Simulation summary

formula, case, functional, remark, result
the reaction Ni(Me-amd)2* → Ni(Me-amd)* + Me-amd* on Al/Ni-terminated NiAl(110) precovered with 1.8 CH3CH(CH2)CH3 per nm², "1.64 nm² cell, Me-amd: N,N'-dimethylacetamidinate", RPBE//rev-vdW-DF2, -, "Ea from the adsorbed reactant 0.70 eV; Ea,app (from the gas-phase reactant) -0.16 eV"
reaction Rh(cod)(Cp)* → Rh(cod)* + (Cp)* on Rh(211) precovered with 1.1 (Cp) per nm², "1.78 nm² cell, cod: 1,5-cyclooctadiene", rev-vdW-DF2, "this method missed its lab check on clean surfaces' barriers; an adsorbate's ring lies on the surface, and has nearly left its metal", Ea from the adsorbed reactant 0.29 eV
"SiH2CH3(ads) → SiHCH3(ads) + H(ads) on C54-TiSi2(131) (Si/Ti termination, a < b < c)", -, optB88-vdW//rev-vdW-DF2, the same calculation in rev-vdW-DF2 missed its lab check, Ea from the adsorbed reactant 0.38 eV
the reaction SiH2Cl2* → SiH2Cl* + Cl* on Si-terminated tetragonal WSi2(112) precovered with 8.0 Cl per nm², 1.24 nm² cell, rev-vdW-DF2, "this method missed its lab check on clean surfaces' barriers; the surface itself rearranges; the layer rearranges into a lower form than its reference; the layer has a lower arrangement that the search missed; the barrier may be too high, as the path starts above the reactants' lowest state; counts from the reactant's rearranged layer; the top may be too high, as its layer is in a higher form than the reactant's; may include a further rebuilding of the surface", Ea from the adsorbed reactant 2.24 eV
the reaction Zr(CH3O)(CH3)* → Zr(CH3)* + CH3O* on Si-terminated ZrSi2(021) (axes c < a < b), -, RPBE//rev-vdW-DF2, "the barrier may be too low, as DFT didn't follow the whole path", Ea from the adsorbed reactant 0.78 eV
C2H2* → CHC* + H* on Al/Cu-terminated η2-CuAl(001) (axes b < c < a), -, r²SCAN+rVV10//rev-vdW-DF2, the same calculation in rev-vdW-DF2 missed its lab check, "Ea from the adsorbed reactant 1.57 eV; Ea,app (from the gas-phase reactant) -0.50 eV"
"2,3-dimethylbutadiene (dmbd) ligand-loss step Ru(dmbd)(CO)3* → Ru(CO)3* + dmbd* on Ru(10-15) precovered with 5.9 NH per nm²", "1.69 nm² cell, dmbd: 2,3-dimethylbutadiene", optB88-vdW//rev-vdW-DF2, "the same calculation in rev-vdW-DF2 missed its lab check on clean surfaces' barriers; the layer rearranges into a higher form than its reference, and a lower one may exist; an adsorbed state may be short-lived; the search may have missed a lower arrangement of the layer", Ea from the adsorbed reactant 0.74 eV
(CH3)2NNH2(ads) → N(CH3)2(ads) + NH2(ads) on Mo(110) at an acac precoverage of 2.3 nm⁻², "1.75 nm² cell, acac: acetylacetonate", rev-vdW-DF2, this method missed its lab check on clean surfaces' barriers; the layer has a lower arrangement that the search missed, Ea from the adsorbed reactant 0.45 eV
the reaction AlCl2* → AlCl* + Cl* on Al/Ru-terminated RuAl(110), -, rev-vdW-DF2, this method missed its lab check, Ea from the adsorbed reactant 0.11 eV
*CH3CH2I → *CH2CH2I + *H on Ir(111) predosed with fluorine to 11.6 atoms nm⁻², in-plane cell area 1.03 nm², r²SCAN+rVV10//rev-vdW-DF2, the same calculation in rev-vdW-DF2 missed its lab check on clean surfaces' barriers, "Ea from the adsorbed reactant 0.94 eV; reverse barrier referenced to the products adsorbed separately 1.05 eV; transition-state destabilization relative to the clean surface, both energies referenced to the gas (positive = less stable) -0.60 eV"
reaction Co(tmeda)Cl2* → CoCl2* + tmeda* on Si-terminated CoSi2(111) precovered with 5.4 CH3 per nm², "1.49 nm² cell, tmeda: tetramethylethylenediamine", optB88-vdW//rev-vdW-DF2, the same calculation in rev-vdW-DF2 missed its lab check on clean surfaces' barriers; the surface itself rearranges; DFT didn't follow the whole path, "Ea from the adsorbed reactant 1.03 eV; transition-state destabilization relative to the clean surface, both energies referenced to the gas (positive = less stable) 0.50 eV"
elementary step Al(N(CH3)2)(C5H5)* -> Al(C5H5)* + N(CH3)2* over Al-terminated Ni2Al3(10-11), -, rev-vdW-DF2, this method missed its lab check, Ea from the adsorbed reactant 0.75 eV
reaction Ni(tmeda)Cl2* → NiCl2* + tmeda* on Ni/Si-terminated NiSi(111) precovered with 2.6 H per nm², "1.54 nm² cell, tmeda: tetramethylethylenediamine", rev-vdW-DF2, "this method missed its lab check on clean surfaces' barriers; an adsorbed state may be short-lived; the path may rise further; only an estimate, as no saddle converged", Ea from the adsorbed reactant 0.30 eV
the reaction SiH2Cl2* → SiHCl2* + H* on Si-terminated MnP-type RhSi(011) (axes b < a < c) precovered with 4.4 CH2CHCH2 per nm², 1.58 nm² cell, RPBE//rev-vdW-DF2, "the layer rearranges into a higher form than its reference, and a lower one may exist; DFT didn't follow the whole path; the reactant is unbound in this method, so this means little", Ea from the adsorbed reactant 2.33 eV
elementary step SiH2I2(ads) → SiHI2(ads) + H(ads) on Ni-terminated δ-Ni2Si(100) (cell axes b < a < c) at Ni precoverage of 22.9 nm⁻², in-plane cell area 1.05 nm², RPBE//rev-vdW-DF2, it may split as it lands; the saddle is mainly another motion than the bond's breaking; further bonds break past the saddle, Ea from the adsorbed reactant 0.12 eV
the reaction CH3CH2CH2* → CH3CHCH2* + H* on Si/Ti-terminated Ti5Si3(0001), -, r²SCAN+rVV10//rev-vdW-DF2, "the same calculation in rev-vdW-DF2 missed its lab check; run without spin, with rev-vdW-DF2's change with spin added; the program warned about an electronic state", Ea from the adsorbed reactant 0.91 eV
the reaction Si3H8* → SiH3SiHSiH3* + H* on Si-terminated NbSi2(10-12) precovered with 5.2 I per nm², 1.53 nm² cell, rev-vdW-DF2, "this method missed its lab check on clean surfaces' barriers; an adsorbed state may be short-lived; the layer rearranges into a higher form than its reference, and a lower one may exist", Ea from the adsorbed reactant 0.39 eV
Cl loss from adsorbed RhCl2 to give RhCl* and Cl* on the Al/Rh termination of RhAl(110) after preadsorption of 7.9 CH/nm², in-plane cell area 1.01 nm², RPBE//rev-vdW-DF2, "the surface itself rearranges; the barrier may be too high, as the path starts above the reactants' lowest state; the saddle has no imaginary mode on a rigid slab; the layer rearranges into a higher form than its reference, and a lower one may exist; the search may have missed a lower arrangement of the layer; the barrier may be too low, as DFT didn't follow the whole path", Ea from the adsorbed reactant 1.36 eV; reverse barrier referenced to the products adsorbed separately 1.22 eV
elementary step SiHCl3* → SiCl3* + H* on tetragonal MoSi2(112) (Si termination) with CO pre-adsorbed at 8.1 per nm², in-plane cell area 1.24 nm², r²SCAN+rVV10//rev-vdW-DF2, "the same calculation in rev-vdW-DF2 missed its lab check on clean surfaces' barriers; the surface itself rearranges; the layer rearranges into a lower form than its reference; an adsorbed state may be short-lived; the layer has a lower arrangement that the search missed; counts from the reactant's rearranged layer; the top may be too high, as its layer is in a higher form than the reactant's; may include a further rebuilding of the surface; only an estimate, as no saddle converged", Ea from the adsorbed reactant 0.81 eV
the reaction SiH3N(CH3)2* → SiH2N(CH3)2* + H* on Si-terminated NiSi2(111) precovered with 7.8 CO per nm², 1.15 nm² cell, rev-vdW-DF2, this method missed its lab check on clean surfaces' barriers; the surface itself rearranges; an adsorbed state may be short-lived; the layer has a lower arrangement that the search missed; the layer is metastable, Ea from the adsorbed reactant 0.82 eV
decomposition of Co(CH2CHCH2)(CO)3* to Co(CO)3* + CH2CHCH2* on N(CH3)2-covered Co/Si-terminated CoSi(100) at 2.6 N(CH3)2/nm², in-plane cell area 1.56 nm², rev-vdW-DF2, "this method missed its lab check on clean surfaces' barriers; an adsorbed state may be short-lived; the path may rise further; only an estimate, as no saddle converged; further bonds break past the saddle", Ea from the adsorbed reactant 0.55 eV
reaction CH* → C* + H* on Al-terminated Al3Ti(110) precovered with 10.7 C per nm², in-plane cell area 1.4 nm², optB88-vdW//rev-vdW-DF2, the same calculation in rev-vdW-DF2 missed its lab check on clean surfaces' barriers; the surface itself rearranges; the layer rearranges into a lower form than its reference; an adsorbed state may be short-lived; the layer has a lower arrangement that the search missed; counts from the reactant's rearranged layer; may include a further rebuilding of the surface, Ea from the adsorbed reactant 1.32 eV
reaction AlH3(N(CH3)3)* → AlH2(N(CH3)3)* + H* on Al-terminated θ-CuAl2(001) precovered with 1.1 iPr-amd per nm², "1.83 nm² cell, iPr-amd: N,N'-diisopropylacetamidinate", rev-vdW-DF2, this method missed its lab check on clean surfaces' barriers; the saddle is mainly another motion than the bond's breaking, "Ea from the adsorbed reactant 0.60 eV; Ea,app (from the gas-phase reactant) -0.83 eV"
reaction Al(CH3)3* → Al(CH3)2* + CH3* on Al/Co-terminated CoAl(110) precovered with 6.6 CH3 per nm², in-plane cell area 0.91 nm², optB88-vdW//rev-vdW-DF2, "the same calculation in rev-vdW-DF2 missed its lab check on clean surfaces' barriers; the layer rearranges into a higher form than its reference, and a lower one may exist; only an estimate, as no saddle converged; DFT didn't follow the whole path", "Ea from the adsorbed reactant 1.94 eV; Ea,app (from the gas-phase reactant) 1.27 eV"
formation of AlH3* and N(CH3)3* from AlH3(N(CH3)3)* on the (111)-oriented Pt surface, -, r²SCAN+rVV10//rev-vdW-DF2, "the same calculation in rev-vdW-DF2 missed its lab check; the path may rise further; it probably has a faster way to split; only an estimate, as no saddle converged; further bonds break past the saddle", "Ea from the adsorbed reactant 0.26 eV; Ea,app (from the gas-phase reactant) -0.36 eV"
IrF6* → IrF5* + F* on Si-terminated IrSi(011) (b < a < c) with 7.6 I nm⁻² preadsorbed, in-plane cell area 1.57 nm², RPBE//rev-vdW-DF2, "the layer rearranges into a higher form than its reference, and a lower one may exist", Ea from the adsorbed reactant 0.11 eV
reaction Ti(HCl)(NH2)CpCl* → Ti(NH2)CpCl* + HCl* on N/Ti-terminated TiN(100), -, r²SCAN+rVV10//rev-vdW-DF2, "the same calculation in rev-vdW-DF2 missed its lab check; close to its periodic image, so may depend on the cell's size; a reactant or product has no intact minimum", Ea from the adsorbed reactant 0.27 eV
"elementary step SiH3Cl* → SiH3* + Cl* on RuSi(110) (CsCl structure, Ru/Si termination) precovered with 13.4 O nm⁻²", in-plane cell area 0.97 nm², rev-vdW-DF2, "this method missed its lab check on clean surfaces' barriers; the surface itself rearranges; the layer rearranges into a lower form than its reference; it may split as it lands; the layer has a lower arrangement that the search missed; the barrier may be too high, as the path starts above the reactants' lowest state; counts from the reactant's rearranged layer; the top may be too high, as its layer is in a higher form than the reactant's; may include a further rebuilding of the surface", Ea from the adsorbed reactant 2.56 eV
reaction HfHCp(NH)* → HfCp(NH)* + H* on Hf/N-terminated HfN(100), -, RPBE//rev-vdW-DF2, -, Ea from the adsorbed reactant 1.18 eV
the reaction SiH3CH3* → SiH2CH3* + H* on Si-terminated Mo3Si(110) precovered with 3.7 PF3 per nm², 1.35 nm² cell, rev-vdW-DF2, "this method missed its lab check on clean surfaces' barriers; the layer rearranges into a higher form than its reference, and a lower one may exist; the saddle has no imaginary mode on a rigid slab", Ea from the adsorbed reactant 0.11 eV; reverse barrier referenced to the products adsorbed separately 0.18 eV
the reaction SiH3CH3* → CH3* + SiH3* on Si-terminated PtSi(011) (axes b < a < c) precovered with 5.1 F per nm², 1.58 nm² cell, RPBE//rev-vdW-DF2, "it may split as it lands; the reactant is unbound in this method, so this means little", Ea from the adsorbed reactant 2.46 eV